1. tetragonal Nb4N3 in I4/mmm, no. 139, interstitial aluminum diffusion: DFT-r2SCAN Bader charge on Al at the saddle point 0.69 e, m_Al at the TS 0.0 Bohr magnetons, relaxation volume at the saddle point 21.8 Å³, minimum Al-Nb distance at the transition state 2.36 Å, minimum Al-N distance at the transition state 2.93 Å
2. C6* (chain) → CCCC* + C2* on Si-terminated CoSi2(111), chain-C6: a chain of bare carbon atoms: rev-vdW-DF2 (remark: not checked against measurements; the surface itself rearranges) ΔE_rxn (species adsorbed separately) 0.42 eV
3. heavily boron-doped SiGe (F-43m, 1.5×10²¹ dopant atoms/cm³ on 6.25% of the germanium sites), ordered-alloy model without spin-orbit coupling, periodic arrangement of neutral dopant atoms, undoped bulk r2SCAN cell dimensions: TASK on r2SCAN geometries (remark: not checked against measurements) number of free holes per dopant atom 1
4. zinc-blende Si0.5Ge0.5 in F-43m, no. 216, boron at an interstitial site, ordered alloy, total magnetic moment 0 μB for q = +1 and 1 μB for q = 0, metastable configuration for q = 0: DD-r2SCAN (remark: one charge is never the lowest (negative U)) mass-weighted lattice relaxation ΔQ between the +1 and 0 charge states 5.87 amu^½ Å, peak atomic displacement for the +1/0 charge-state pair 0.56 Å
5. the reaction CH3CHCHCH2* → CH2CHCHCH2* + H* on Ru(0001): optB88-vdW//rev-vdW-DF2 (remark: the same calculation in rev-vdW-DF2 missed its lab check) reaction barrier measured from the adsorbed reactant 0.43 eV
6. Ti5Si3 in P63/mcm, (10-11) surface, outer planes as cut: TiSi/Ti/Si/Ti2 at depths of 0.0/0.3/0.4/1.0 Å: optB88-vdW//rev-vdW-DF2 (remark: not checked against measurements) workfunction 4.2 eV; vs expt.: Ti5Si3 (P63/mcm): work function = 3.71 eV
7. the reaction SiH3Br* → SiH3* + Br* on W(110): optB88-vdW//rev-vdW-DF2 (remark: the same calculation in rev-vdW-DF2 missed its lab check; it probably has a faster way to split; the saddle is mainly another motion than the bond's breaking; further bonds break past the saddle) reaction barrier measured from the adsorbed reactant 0.01 eV, E_TS − E(gas-phase reactant) -2.54 eV
8. isolated C⁰–Au⁰ atom pair, putative electronic ground state: scalar-relativistic r2SCAN energy gap between the two lowest electronic configurations found at 0.45 Å 0.70 eV, energy gap between the two lowest electronic configurations found at 0.5 Å 0.27 eV, energy gap between the two lowest electronic configurations found at 0.6 Å 0.62 eV
9. gaseous MoCp(allyl)⁻, doublet, anion of: (allyl)(cyclopentadienyl)molybdenum: ωB97X-D3(BJ) (remark: a ground state's spin is unsure) energy of zero-point vibrations 4.115 eV
10. reactant complex of the gas-phase abstraction Ni(dmap)2 + H → Ni(CH3N(CH2)CH2CH(CH3)O)(dmap) + H2, doublet; dmap: 1-dimethylamino-2-propoxide: ωB97M-V//ωB97X-D3(BJ) (remark: not checked against measurements) enthalpy relative to the separated reactants at 298 K -80.5 kJ mol⁻¹
11. isolated Fe⁰–Cs⁰ atom pair, lowest-energy state found, ratio of the interatomic potential to the unscreened nuclear repulsion: scalar-relativistic r2SCAN (remark: not checked against measurements) Coulomb screening factor for atoms 0.7 Å apart 0.0227, Coulomb screening factor for atoms 0.8 Å apart 0.0160, Coulomb screening factor for atoms 0.9 Å apart 0.0110, Coulomb screening factor for atoms 1 Å apart 0.00754, Coulomb screening factor for atoms 1.1 Å apart 0.00525, Coulomb screening factor for atoms 1.2 Å apart 0.00374
12. the gas-phase dissociative ionization e⁻ + PtBr → Pt + Br⁺ + 2 e⁻: B2GP-PLYP-D3(BJ)//ωB97X-D3(BJ) (remark: not checked against measurements; includes a large, rough spin-orbit shift; a ground state's spin is unsure) minimum energy thermochemically required for the reaction at 0 K 14.53 eV
13. CH3CNC(CH3)NC(CH2)CH2 adsorbed on Ni-terminated δ-Ni2Si(100) (axes b < a < c): rev-vdW-DF2 sum of net atomic Bader charges over the adsorbate -0.96 e, Δφ on adsorption at 1.05 nm² per adsorbate -1.41 eV, highest adsorbate normal-mode frequency (harmonic approximation) 3116 cm-1
14. amorphous SiO2 with 4.1 OH per nm², reaction O-[C4H12NSi]* + AlMe3 → O-AlMe2* + [C4H12NSi]Me (AlMe3 = trimethylaluminium) at a full inhibitor layer of bis(dimethylamino)dimethylsilane (bound by SiMe2(NMe2)2 + H* → SiC4H12N* + C2H7N; 2.1 per nm²), 1.45 nm² cell: optB88-vdW//r2SCAN+rVV10 (remark: not checked against measurements; one patch of a glass that a learned potential made; other bonds change too; the slab has a lower form) E(separated products) − E(separated reactants) -0.95 eV
15. baddeleyite-type hafnium dioxide, vacancy–silicon complex (V_O–Si_Hf), charge +2, at a 3-fold site of O and a 4-fold site of O, C1 symmetry, local vibrational mode: the 2nd highest of 2: DFT-r2SCAN (remark: its lab check passed, but had no case like this; may lie within the host's longitudinal optical band) ω_harm 842 cm-1, harmonic LVM frequency ω with ³⁰Si instead of ²⁸Si as the defect Si atom 834 cm-1
16. Sc(CH3CH(CH2)CH3)Br2* + H* → ScBr2* + CH3CH(CH3)CH3* on the Al/Sc-terminated Al3Sc(111) surface: RPBE//rev-vdW-DF2 (remark: the saddle is only one stage's, and another may be higher; DFT didn't follow the whole path) activation energy relative to the separately adsorbed reactants 0.64 eV
17. SiH2CH2CHCH2* on Co/Si-terminated CoSi(100): rev-vdW-DF2 sum of net atomic Bader charges over the adsorbate -0.08 e, Δφ on adsorption at 1.17 nm² per adsorbate -0.46 eV, highest adsorbate normal-mode frequency (harmonic approximation) 3074 cm-1
18. reactant complex of the gas-phase reaction Ru(tmm)(CO)2 + Si(OH)(NH2)3 → RuH(OSi(NH2)3)(tmm)(CO)2, singlet; second reactant: a molecular model of a silanol on nitride; surface modeled: silicon nitride; tmm: trimethylenemethane: r2SCAN-D4//ωB97X-D3(BJ) (remark: not checked against measurements) enthalpy relative to the separated reactants at 298 K -131.3 kJ mol⁻¹
19. wz-AlN with a cation-site Y concentration of 8.33%, film orientation (0001), +2% biaxial strain, Al44Y4N48 simulation cell, one quasi-random structure: r2SCAN+rVV10 (remark: not checked against measurements) ε_⊥(0) relative to c at fixed strain 8.83, static k value along c at fixed strain 10.77
20. TiAl in P4/mmm, antiphase boundary on (100), with a shift of 1/2[011]: LDA on r2SCAN geometries (remark: the same calculation in r2SCAN missed its lab check) fault energy per unit area 325 mJ/m²
21. HfCl4 adsorbed on 4H-SiC(0001), with one H on each top Si atom, coverage 1.02 per nm², intact: rev-vdW-DF2//r2SCAN+rVV10 (remark: not checked against measurements) energy of adsorption, negative when adsorption is favorable -0.31 eV
22. β-ZrF4(100), ligand transfer F* + AlCl2(CH3) → Cl* + AlFCl(CH3), which hands Cl to a top Zr atom (originally bonded to 6 F), 1.54 nm² cell: ωB97M-V//r2SCAN+rVV10 (remark: r2SCAN+rVV10 missed its lab check on barriers; a higher saddle may lie on the way) barrier height measured from the adsorbed state 0.01 eV, transition-state energy vs. reactants at infinite separation -1.77 eV, reverse activation energy from the adsorbed products 0.18 eV, overall barrier including desorption (largest rise from any state to a later one) 1.98 eV
23. amorphous indium gallium zinc oxide with an atomic ratio of In:Ga:Zn = 1:1:2, O atom (neighbours Ga at 1.87 Å (which has 4 O), Zn at 1.91 Å (5 O), In at 2.13 Å (4 O), Zn at 2.16 Å (3 O); 2.5 Å from the defect) at interstitial H (charge -1; as H on metal; nearest metals Zn at 1.7 Å, Zn at 1.9 Å, In at 2.2 Å, Zn at 2.7 Å and Ga at 3.5 Å): r2SCAN ΔSCF (remark: not checked against measurements; a learned potential made the glass; usually not the lowest form at this charge; without the cell's charged background, about 0.2 eV higher per unit of positive charge) XPS chemical shift ΔE_b of the O 1s level relative to its mean in the defect-free film 0.20 eV
24. bixbyite indium sesquioxide, nitrogen dopant on an oxygen site, charge-neutral paramagnetic centers with 1 unpaired electron, N_def = 1×10^20 cm^-3: PBEsol (partly with r2SCAN force constants) + T-matrix and Boltzmann transport (remark: the same calculation in r2SCAN missed its lab check; leaves out scattering by the defect's spin or reorientation) defect contribution to the mean phonon scattering rate at 0.5 THz 0.025 ns⁻¹, defect contribution to the mean phonon scattering rate at 1 THz 0.43 ns⁻¹, defect contribution to the mean phonon scattering rate at 1.5 THz 2.5 ns⁻¹, defect contribution to the mean phonon scattering rate at 2 THz 9.7 ns⁻¹, defect contribution to the mean phonon scattering rate at 3 THz 19 ns⁻¹, defect contribution to the mean phonon scattering rate at 4 THz 17 ns⁻¹
25. pseudomorphic Pd overlayer on Zr(0001): DFT-PBEsol (remark: the same calculation in r2SCAN+rVV10 missed its lab check on wetting) formation energy per atom of monolayer 1 relative to the unstrained bulk metal (negative = wetting) -0.97 eV, formation energy per atom of monolayer 2 relative to the unstrained bulk metal 0.73 eV, formation energy per atom of monolayer 3 relative to the unstrained bulk metal 0.39 eV, surface energy change Δγ at 1 ML, with the film metal referenced to its bulk -1.76 J m⁻², average energy per atom to desorb the whole first monolayer as free atoms 5.41 eV, energy per film atom to move the first monolayer from on top of the substrate to just below its top layer 0.36 eV
26. I-covered RuAl(110) at a coverage of 8.0 I atoms/nm², starting from the clean surface, 1.00 nm^2 surface supercell: r2SCAN+rVV10 (remark: r2SCAN+rVV10's magnetism here may be an artefact) broken back-bond count per simulation cell 0.0
27. gas-phase dissociation MoO2Cl2(OMe2) → MoOCl2(OMe2) + O: r2SCAN-D4//ωB97X-D3(BJ) (remark: not checked against measurements) bond dissociation energy D_0 6.03 eV
28. amorphous carbon-doped silicon oxide (SiCOH) with a methyl/Si molar ratio of one third (represented by Si30C10O55H30), one H2 molecule, one supercell's bottleneck, ring window of 11 Si + 11 O atoms, centered 1.76 Å from the nearest atom of the guest-free host, minimum contact distance d(H–H) = 2.01 Å: rev-vdW-DF2 on r2SCAN+rVV10 geometries (remark: not checked against measurements; the glass is a bond-switching model) E_a for permeation (highest transition state on the easiest route through the glass vs. the free gas) 0.35 eV, activation energy for diffusion, from the most stable site to the top of the easiest path through the glass 0.47 eV
29. one ruthenium atom on an unsupported 1T-phase TiS2 monolayer with one sulfur vacancy on the upper side: HSE06+rVV10 on r2SCAN+rVV10 geometries (remark: not checked against measurements; a lower state that displaces an atom of the sheet isn't counted) E_b for penetration through the sheet, from the most stable site 1.69 eV
30. AlMe2Cl adsorbed on GaN(10-10), with one OH on each top Ga and one H on each top N, coverage 1.01 × 10¹⁴ cm⁻², molecular state: ωB97M-V//r2SCAN+rVV10 (remark: not checked against measurements) energy of adsorption from one-half of an isolated [(CH3)2AlCl]2 molecule -1.24 eV
31. O interstitial in 3:1:1 (In:Ga:Zn) amorphous In-Ga-Zn oxide, site with a peroxo group for q = 0, binding Ga (1.97 Å) and In (2.19 Å) through one O, Zn (2.01 Å) and In (2.20 Å) through the other: DFT-r2SCAN (remark: a learned potential made the glass; not checked against measurements, and a related check on crystals missed; a single hole may be bound too weakly; one site in one model; a lower form of another sort isn't counted) effective electron correlation energy (U) -1.00 eV
32. B-Ta2O5 in C2/c, K on Ta's site: DFT-HSE06 (remark: this charge state isn't settled) nearest-neighbour K–O distance, charge state +4 2.50 Å, K dopant offset from the lattice site at q = +4 1.00 Å, nearest-neighbour K–O distance, charge state +1 2.47 Å, K dopant offset from the lattice site at q = +1 1.25 Å, nearest-neighbour K–O distance, charge state -1 2.43 Å, K dopant offset from the lattice site at q = -1 0.94 Å